HSE06 gives Ga6AsP4Sb in P1 a mean interatomic distance between arsenic and its 4 nearest neighbouring atoms of 2.456 Å.

r2SCAN predicts that a (001)-oriented surface of Au3 Cu1 In1 in P2_1/c (4.2 Å film) has a work function Φ of 4.70 eV.

r2SCAN gives double perovskite La2CoPtO6 a formation enthalpy of -2.38 eV per atom.

r²SCAN+SOC gives neutral antisite La on the Ta sublattice in Ir2 La1 Ta2 in I4/mmm (25-atom cell) a near-Fermi-level density of states (DOS, window half-width ≈ 0.4 eV) of 0.571 states/eV per atom.

AM05 predicts that an Al dopant on an In site (site 1 of 2) in In3 Sc12 Ti1 in P4/mmm (1 in 6) (remark: doubtful: it includes the strain energy of another functional's geometry) has a substitutional energy of 0.20 eV.

PBEsol predicts that a (110) film of Be1 Ge1 N2 (about 7 Å thick (on the ordered crystal's own axes)) has an E_vac − E_CBM of 4.14 eV.

HSE06 gives a F dopant on an O site in hexalithium uranate in R-3m (1 in 24) (remark: doubtful) a theoretical max. energy gap near E_F of 1.903 eV.

SevenNet-0 (machine-learned potential) predicts that Al1 Au2 Ca1 Ga1 in I-4m2 has a mean atomic volume of 21.0 A^3/atom.

rVV10 gives HfTiS2Se2 in C2/m a mean atomic volume of 22.7 A^3/atom.

r2SCAN predicts that Ag1 Ga1 O1 S1 in P2_1/c has a shortest interatomic distance of 1.863 Å.

r2SCAN gives the (110) surface of CoPt4Ni in P4/mmm (7.7 Å film) a work function Φ of 5.25 eV.

PET-MAD-S 1.6 (machine-learned potential) gives an As dopant on a Ge site in Al3 Au4 Ge1 Sr2 in P-4m2 (1 in 4) a substitutional energy of -0.14 eV.

PET-MAD-S 1.6 (machine-learned potential) predicts that Ge1 V7 in I4/mmm has a mean atomic volume of 13.5 A^3/atom.

LDA (VWN) gives MgCdTe2 in Cm a theoretical bandgap energy of 1.25 eV.

PBEsol predicts that a (10-10)-oriented surface of La3 Mg1 Zn4 in R-3m (4.4 Å film) has a surface energy σ of 1.03 J/m².

r2SCAN gives ordered In0.6Ga0.4N in R3m a theoretical max. energy gap near E_F of 0.336 eV and a theoretical energy gap between occupied and unoccupied states of 0.336 eV.

MS-B86bl predicts that a Ga dopant on a Si site in silicon dioxide in I-42d (1 in 16) has a total magnetic moment per cell of 1 μ_B and a largest on-site spin moment of 0.130 μ_B.

PBEsol predicts that ordered Ta0.25Nb0.75As0.5P0.5 in Cm has a mean atomic volume of 16.3 A^3/atom.

PBEsol predicts that Cu2 Gd1 in Fd-3m has a net magnetic moment μ of 2.45 μB/atom.

HSE06 gives a (100)-oriented surface of Al1 In2 N1 P2 in Imm2 (9.4 Å film) an E_vac − E_CBM of 4.01 eV.

HSE06 gives Ba1 O2 Rb2 in C2/m a theoretical max. energy gap near E_F of 0.806 eV and a theoretical energy gap between occupied and unoccupied states of 0.806 eV.

MACE-MPA-0 (machine-learned potential) predicts that a neutral Ta-on-Co antisite in Ta4CoP in I422 (24-atom cell, from the pure elements) has a defect formation enthalpy ΔH_f of 2.86 eV.

HSE06 predicts that the (100) surface of Y2IrGe in P21/m (10.7 Å film) has a near-Fermi-level density of states (DOS, window half-width ≈ 0.2 eV) of 0.645 states/eV per atom.

HSE12 predicts that a (111)-oriented surface of B1 Nb2 Ru6 in Fm-3m (13.6 Å film) has a near-Fermi-level density of states (DOS, window half-width ≈ 0.2 eV) of 0.314 states/eV per atom.